First-principles data

When AlBGaN₃ in P3m1 (at 9 GPa) is calculated with r2SCAN, the lattice parameter a is 2.929 Å, the lattice parameter c is 7.221 Å, the ρ is 4.630 g/cc, the mean nearest-neighbour distance is 1.714 Å, the minimum distance from B to its nearest neighbors is 1.502 Å and the longest B–neighbour distance in the first coordination sphere is 1.502 Å.
We ran rVV10 on ordered Sn₀.₁₂₅Ge₀.₈₇₅Se in Cm (remark: without LO-TO splitting) and found that its maximum zone-center phonon frequency (no LO-TO splitting) is 209 cm^-1.
We ran PBEsol on a 2D form of MoS₂ (on the lattice of MoSe2) and found that its ionisation energy is 5.7 eV.
We ran HSE06 on H₂NNa in I4̄ and found that its computed band gap E_g is 3.4 eV.